DFT results

Calculations on monoclinic Ti2Al3Si [Pm, #6] with AM05 (remark: doubtful: it includes the strain energy of another functional's geometry) yield a mixing energy relative to TiSi2 and TiAl2 in the Cmcm structure of 23.32 meV/atom.